Calculated properties

| Crystal | System | Method | Remark | Result |
|---|---|---|---|---|
| AcBbA BcCaB-stacked bilayer In₂S₃ (α-In₂Se₃ structure) with the tetrahedral sides facing each other | P⊥ = 2 GPa, sites bottom → top, anions uppercase | DFT-LDA | not checked against measurements; a layer's own planes slip at some shifts, so it may keep its form only by symmetry | perpendicular distance between facing atomic planes of neighbouring layers 2.581 Å; change in electrostatic potential from the bottom vacuum to the top vacuum 12.0 mV; interlayer shear phonon frequency with the layers treated as rigid 22.3 cm-1; rigid-layer breathing mode frequency 38.0 cm-1; mean on-site electrostatic potential of the top layer with respect to that of the bottom layer 11.4 mV |
| bilayer of ZrSSe (S-Zr-Se from the bottom) in AbC AcB stacking | stacking listed bottom to top, anions in uppercase | r²SCAN+rVV10 | - | perpendicular distance between facing atomic planes of neighbouring layers 3.120 Å; interlayer shear phonon frequency with the layers treated as rigid 14.5 cm-1; rigid-layer breathing mode frequency 33.4 cm-1 |
| bilayer of WSiGeN4 (N-Ge-N-W-N-Si-N from the bottom) on WSi2N4 in AbBcBbA BcCaCcB stacking | stacking order: bottom → top, anions: uppercase, in-plane lattices: strained to match | rev-vdW-DF2 | not checked against measurements | perpendicular distance between facing atomic planes of neighbouring layers 2.928 Å; change in electrostatic potential from the bottom vacuum to the top vacuum 676.0 mV; interlayer shear phonon frequency with the layers treated as rigid 15.2 cm-1; rigid-layer breathing mode frequency 26.0 cm-1 |